Computed values

compound & symmetry & case & functional & result & expt. \\
\hline
Nb2V2CN3 & Cmmm & - & PET-MAD-S 1.6 (machine-learned potential) & lowest Γ-point phonon frequency excluding acoustic modes (imaginary reported as negative) 131.6 cm^-1 & - \\
GeNbSiV & Pmmm, no. 47 & - & PET-MAD-S 1.6 (machine-learned potential) & lowest Γ-point phonon frequency excluding acoustic modes (imaginary reported as negative) -89.79 cm^-1 & - \\
Al5In & C2/m, no. 12 & - & DFT (PBEsol) & lowest Γ-point phonon frequency excluding acoustic modes (imaginary reported as negative) 77.35 cm^-1 & - \\
InSe & I4/mcm, no. 140 & in the unit cell of InTe & MACE-MPA-0 (machine-learned potential) & lowest Γ-point phonon frequency excluding acoustic modes (imaginary reported as negative) -35.32 cm^-1 & - \\
Hf3S4Se2 & P-3m1, no. 164 & +2% biaxial strain parallel to (0001) & SevenNet-0+D3(BJ) (machine-learned potential) & lowest Γ-point phonon frequency excluding acoustic modes (imaginary reported as negative) 21.75 cm^-1 & - \\
B2NP & P3m1 & +2% uniaxial strain along [0001] & GFN1-xTB (tight binding) & lowest Γ-point phonon frequency excluding acoustic modes (imaginary reported as negative) 272.7 cm^-1 & - \\
O3ScY & R-3c, no. 167 & - & DFT (PBE) & lowest Γ-point phonon frequency excluding acoustic modes (imaginary reported as negative) -171.0 cm^-1 & - \\
FH2La & P6/mmm, no. 191 & uniaxial strain ∥ [11-20]: -3%, transverse dimensions constant & DFT (PBEsol) & lowest Γ-point phonon frequency excluding acoustic modes (imaginary reported as negative) 38.12 cm^-1; average high-frequency dielectric constant 3.990 & - \\
chalcopyrite CuGaSe2 & I-42d, no. 122 & +3% biaxial strain parallel to (001) & PET-OMAD-S+D3(BJ) (machine-learned potential) & lowest Γ-point phonon frequency excluding acoustic modes (imaginary reported as negative) 54.06 cm^-1 & - \\
ordered Sn0.1Si0.9 & I-4m2, no. 119 & +1% strain applied along the [001] axis & DFT (PBEsol) & lowest Γ-point phonon frequency excluding acoustic modes (imaginary reported as negative) 69.70 cm^-1 & - \\
Bi2STe2 & R-3m, no. 166 & - & DFT-LDA & lowest Γ-point phonon frequency excluding acoustic modes (imaginary reported as negative) 41.65 cm^-1 & - \\
ordered W0.5Mo0.5O3 & P4mm, no. 99 & -0.8% biaxial strain parallel to (001) & PET-OMat-S (machine-learned potential) & lowest Γ-point phonon frequency excluding acoustic modes (imaginary reported as negative) -61.22 cm^-1 & - \\
Si2Ti & Fm-3m, no. 225 & - & DFT (PBE) & lowest Γ-point phonon frequency excluding acoustic modes (imaginary reported as negative) 187.7 cm^-1 & - \\
Al2GaIn3Sb6 & P3m1, no. 156 & - & PET-OMat-S (machine-learned potential) & lowest Γ-point phonon frequency excluding acoustic modes (imaginary reported as negative) 23.28 cm^-1 & - \\
AuHf2 & I4/mmm, no. 139 & +1.5% biaxial strain parallel to (001) & DFT (PBE) & lowest Γ-point phonon frequency excluding acoustic modes (imaginary reported as negative) 74.22 cm^-1 & - \\
wurtzite BP & P63mc & at 2.5 GPa & DFT (PBEsol) & lowest Γ-point phonon frequency excluding acoustic modes (imaginary reported as negative) 208.6 cm^-1; average high-frequency dielectric constant 9.258 & BP (zinc-blende, F-43m) at ambient pressure: electronic permittivity 8.2 \\
1:2 ordered perovskite Ba3MgNb2O9 & - & - & DFT (PBE) & lowest Γ-point phonon frequency excluding acoustic modes (imaginary reported as negative) 90.03 cm^-1 & - \\
C2Se2Zn & Pc, no. 7 & - & PET-OMAD-S (machine-learned potential) & lowest Γ-point phonon frequency excluding acoustic modes (imaginary reported as negative) 95.32 cm^-1 & - \\
SbGa4As5 & I-4 & - & PET-OMat-S+D3(BJ) (machine-learned potential) & lowest Γ-point phonon frequency excluding acoustic modes (imaginary reported as negative) 61.12 cm^-1 & - \\
BaO6SrTi2 & P4/mmm, no. 123 & -0.75% strain applied along the [001] axis & PET-OMAD-S (machine-learned potential) & lowest Γ-point phonon frequency excluding acoustic modes (imaginary reported as negative) -138.3 cm^-1 & - \\
γ-TiH & P42/mmc & +2.4% biaxial strain in the (001) plane & MACE-MPA-0 (machine-learned potential) & lowest Γ-point phonon frequency excluding acoustic modes (imaginary reported as negative) 158.5 cm^-1 & - \\
RuCoSi4 & R-3m & - & MACE-MPA-0 (machine-learned potential) & lowest Γ-point phonon frequency excluding acoustic modes (imaginary reported as negative) 85.91 cm^-1 & - \\
Ge2HfO8Si & Cmm2, no. 35 & - & PET-OMat-S (machine-learned potential) & lowest Γ-point phonon frequency excluding acoustic modes (imaginary reported as negative) 81.50 cm^-1 & - \\
Hg4SSe2Te & P3m1, no. 156 & - & r2SCAN meta-GGA & lowest Γ-point phonon frequency excluding acoustic modes (imaginary reported as negative) 14.70 cm^-1 & - \\